DFT results

LDA predicts that the neutral H interstitial in C in Fmmm, orthorhombic (pure-element reservoirs, 48-atom supercell) (remark: doubtful: it includes the strain energy of another functional's geometry) has a formation energy of 1.77 eV.

SCAN gives the neutral Li interstitial in WMo$_{3}$S$_{8}$ in P$\bar{6}$m2, hexagonal (pure-element reservoirs, 48-atom supercell) (remark: doubtful: it includes the strain energy of another functional's geometry) a formation energy of -0.35 eV.

TPSS predicts that neutral Zr on the Nb site in ZrNb$_{2}$ in Fd$\bar{3}$m, cubic (24-atom supercell, Zr-rich conditions) (remark: doubtful: it includes the strain energy of another functional's geometry) has a formation energy of 0.69 eV.

GGA-PBEsol predicts that a neutral Ge vacancy in Ge in I41/amd (under +1% of biaxial strain in the (001) plane, 32-atom cell, from the pure elements) has a formation energy of 2.58 eV. Measurements on Ge (Fd-3m) find a vacancy formation energy of 192.9 kJ/mol.

rVV10 gives a neutral native Ba interstitial in BaThBr$_{6}$ in Pmma, orthorhombic (pure-element reservoirs, 32-atom supercell) (remark: doubtful: this method may have relaxed the cell to another structure than the given one) a formation energy of -0.06 eV.

LDA gives a neutral Ag vacancy in KAgTe in P4/nmm (24-atom cell, from the pure elements) (remark: doubtful: it includes the strain energy of another functional's geometry) a formation energy of 0.48 eV.

GGA-PBE predicts that a neutral vacant Mg site in SrMgSe$_{2}$ in R$\bar{3}$m, rhombohedral (-1.5% biaxial strain in the (0001) plane (cubic {111}), 28-atom supercell, referenced to the pure elements) (remark: doubtful: it includes the strain energy of another functional's geometry) has a formation energy of 4.86 eV.

PBE+D4 predicts that neutral Cd on the Hg site in CdHgSe$_{2}$ in R3m, rhombohedral (pure-element reservoirs, 28-atom supercell) (remark: doubtful: it includes the strain energy of another functional's geometry) has a formation energy of -0.79 eV.

PET-OMat-S (machine-learned potential) predicts that a neutral vacant Mn site in Mn$_{2}$Co$_{4}$GaSi in R$\bar{3}$m, rhombohedral (pure-element reservoirs, 32-atom supercell) has a formation energy of 1.93 eV.

GGA-PBEsol gives a neutral vacant H site in NaCl-type NaH (32-atom supercell, H-rich conditions) (remark: doubtful) a formation energy of 1.15 eV.

MACE-MPA-0 (machine-learned potential) gives a neutral vacant In site in Au$_{2}$CuIn in P4/mmm, tetragonal (in-plane strain: +1% biaxial, plane: (001), cell size: 32 atoms, μ$_{i}$ = μ$_{i}$(pure element)) a formation energy of 0.66 eV.

GGA-PBEsol predicts that a neutral vacant Pd site (next to 3 Ag, 3 Pd and 5 Sn) in Pd$_{2}$AgSn$_{2}$ in P3m1, trigonal (pure-element reservoirs, 30-atom supercell) has a formation energy of 0.84 eV.

SevenNet-0 (machine-learned potential) predicts that a neutral vacant Mg site in cubic perovskite RbMgF$_{3}$ (pure-element reservoirs, 40-atom supercell) has a formation energy of 11.19 eV.

MACE-MPA-0 (machine-learned potential) predicts that neutral Al on the Si site (site 1 of 2) in kyanite (Al$_{2}$SiO$_{5}$) (pure-element reservoirs, 32-atom supercell) has a formation energy of 1.41 eV.

GGA-PBEsol gives a neutral vacant O site in ilmenite-type MgGeO$_{3}$ in R$\bar{3}$, rhombohedral (pure-element reservoirs, 40-atom supercell) a formation energy of 5.05 eV.

SevenNet-l3i5 (machine-learned potential) gives a neutral Al-on-Sb antisite in Al3As2Sb in I-4m2 (54-atom cell, from the pure elements) a formation energy of 1.60 eV.

r2SCAN+D4 gives a neutral vacant Se site (next to 1 Bi and 5 Sb) in a sheet of BiSb$_{3}$Se$_{3}$Te$_{3}$ (pure-element reservoirs, 20-atom supercell) (remark: doubtful: it includes the strain energy of another functional's geometry) a formation energy of 1.95 eV.

LDA gives neutral Ga on the P site (site 2 of 5) in In$_{4}$GaP$_{5}$ in Cm, monoclinic (pure-element reservoirs, 30-atom supercell) (remark: doubtful: it includes the strain energy of another functional's geometry) a formation energy of 2.03 eV.

r2SCAN+rVV10 gives neutral Ge on the Bi site (site 1 of 2) in GeBi$_{2}$Sb$_{2}$Te$_{7}$ in P3m1, trigonal (pure-element reservoirs, 36-atom supercell) (remark: doubtful: it includes the strain energy of another functional's geometry) a formation energy of 1.03 eV.

MACE-MPA-0 (machine-learned potential) gives a neutral O vacancy in NiAs-type BaO in P63/mmc (36-atom cell, Ba-rich) a formation energy of 0.33 eV.

GGA-PBE gives a neutral vacant Ga site in Ga$_{4}$As$_{3}$N in P$\bar{4}$3m, cubic (pure-element reservoirs, 32-atom supercell) a formation energy of 2.27 eV.

r²SCAN predicts that a neutral vacant W site in WAl$_{5}$ in P6$_{3}$22, hexagonal (48-atom supercell, W-rich conditions) (remark: doubtful) has a formation energy of 2.90 eV.

GGA-PBEsol predicts that a neutral vacant Zn site (site 3 of 3) in 6H-ZnS (36-atom supercell, Zn-rich conditions) has a formation energy of 4.09 eV.

SevenNet-0 (machine-learned potential) predicts that a neutral vacant Sn site in a sheet of SnO (36-atom supercell, O-rich conditions) has a formation energy of -1.01 eV.